Simulation summary

Within r2SCAN+rVV10, a (20-21)-oriented Sc2BiSe surface (#194) is found to have an E_surf of 1.0 J m-2.

Within r²SCAN, a (112)-oriented Sr3Ta2O8 surface (#88) is found to have an E_surf of 0.9 J m-2.

CuCoBr4 (#10) was studied in HSE06, where its computed direct gap E_g^dir equals 1.69 eV.

Within phonons at Γ and the response to a field (r2SCAN), Y3GaS6 (#146) is found to have a zero-frequency dielectric constant ε(0) given to AMSET of 20.6 and an effective polar phonon energy of 37 meV.

Within r2SCAN+U with the gap of G0W0@r2SCAN, with independent particles, Rb2MoO4 (Pnma) (gap: G0W0, wavelength: 193, period: 100, width: 30, height: 150) is found to have an optical constant n of the film at a wavelength of 193 nm of 1.99 and an optical constant k of the film at 193 nm of 0.00.

Within crystal optics for second-harmonic generation (r2SCAN+rVV10's bands, shifted to HSE06's gap), chalcopyrite CaGeN2 (wavelength: 1064) is found to have a spatial walk-off in the optimum phase-matching direction for SHG of 1064 nm light of 1.4 deg, an optical birefringence at 1064 nm of 0.078 and a shortest phase-matching SHG output wavelength of 490 nm.

Mg3Ga2Se6 (R3) was studied in Boltzmann equation in r2SCAN+rVV10, where its ratio of coherence conductivity κ_c to total lattice thermal conductivity κ_L at room temperature (BTE with the r2SCAN functional) equals 2.00 %, its lattice thermal conductivity anisotropy ratio κ_max/κ_min at room temperature (BTE, r2SCAN) equals 1.08, its lattice contribution to the thermal conductivity along the least conducting axis at room temperature, calculated by solving the BTE with the r²SCAN functional equals 4.14 W/mK, its ⟨Γ/ω⟩ (phonon BTE, r2SCAN, 300 K) equals 1.30 % and its isotropically averaged lattice contribution to the thermal conductivity at room temperature (vdW-corrected r2SCAN) equals 4.25 W/mK.

La4PdCu3 (Pmm2) (gap: HSE06, wavelength: 365, period: 100, width: 30, height: 150) was studied in PBEsol, with independent particles, where its optical constant n of the film at a wavelength of 365 nm equals 2.10 and its optical constant k of the film at 365 nm equals 2.47.